[r2SCAN with semicore states] amorphous In-Ga-Zn oxide (In:Ga:Zn = 2:2:1), Ga atom (bonded to 5 O at 1.88 to 2.02 Å), defect-free, quenched sample 7 (remark: such values missed their lab check; a learned potential made the glass): C_Q(⁷¹Ga) = 8.7 MHz
[GGA-PBEsol] TiO2:Mg (rutile, 1 Mg_Ti + 1 V_O in 8 f.u.), most stable configuration found, (101)-oriented film pseudomorphic on SnO2, P1 symmetry, axes of the ideal rutile cell (remark: not checked against measurements; for one orientation of the dopants; the cell is polar, so this may be a frozen ferroelectric's response; undoped rutile TiO2 comes out much too soft; includes local shifts around the defects): ionic polarization P_ion (nominal charges) = 20.1 μC cm⁻²
[ωB97M-V without VV10//ωB97X-D3(BJ)] gaseous NbF, name: niobium monofluoride: electric dipole moment = 2.87 D
[HSE06 + Boltzmann transport with a constant relaxation time] cubic antiperovskite La3AlN, at the r2SCAN equilibrium geometry (remark: the same calculation in r2SCAN missed its lab check on Hall coefficients for a constant mean free path; without dispersion, so weakly bound layers or chains may lie too far apart): ordinary RH (295 K, B → 0) = -4.74 ×10⁻¹⁰ m³/C
[LAK on r2SCAN geometries] amorphous In-Ga-Zn oxide (In:Ga:Zn = 10:1:1), In atom (neighbours O at 2.09, 2.11, 2.19 and 2.24 Å; H at 1.85 Å; nearest metal In at 3.25 Å; 1.85 Å from the defect) at an O vacancy holding one H (charge +1; as H on metal; the missing O was bonded to 4 In; nearest metals In at 2.2 Å, In at 2.2 Å, In at 2.5 Å, In at 3.1 Å and Zn at 3.4 Å) (remark: such values missed their lab check, which had only other elements; a learned potential made the glass): ¹¹⁵In C_Q = -174 MHz, EFG tensor asymmetry = 0.15
[LAK + Boltzmann transport with a constant mean free path] NaHg2 [P6/mmm, no. 191], at the r2SCAN equilibrium geometry (remark: not checked against measurements; the lattice has imaginary phonons at 295 K in one or more functionals): transverse orbital magnetoresistance Δρ/ρ at Bλ = 100 T nm (averaged over three axes) = 1.0 %, transverse orbital magnetoresistance Δρ/ρ at Bλ = 1000 T nm (averaged over three axes) = 26 %, orbital magnetoresistance with field parallel to current (average of three axes, B times mean free path = 100 T nm) = 0.32 %, orbital magnetoresistance with field parallel to current (average of three axes, B times mean free path = 1000 T nm) = 7.3 %
[RPBE] Σ85 (760)[001] symmetric tilt grain boundary in fcc Ir (remark: not checked against measurements; a lower structure may exist; the work of separation may be too high; may not be converged; may depend on the cell's size): work of separation into two free surfaces = 4.24 J m-2
[HSEsol] indium gallium zinc oxide (InGaZnO4) [P2/m, no. 10], Li on the Zn site, cation-ordered supercell, global-minimum configuration found per charge state (remark: not checked against measurements): relaxation volume of the defect with charge +1, electron chemical potential at the VBM = 2.1 Å3, Ω_rel for q = +1 with EF at the conduction-band minimum = 5.8 Å3